Calculated properties

r2SCAN+rVV10//rev-vdW-DF2 predicts that RuCl2(CO)3 on Zn-precovered Ru(0001) (15.7 Zn/nm²) (slab cell with a surface area of 1.02 nm²) (remark: the same calculation in rev-vdW-DF2 missed its lab check on clean surfaces; it may split as it lands) has an adsorption energy, with more negative values meaning stronger binding of -2.67 eV.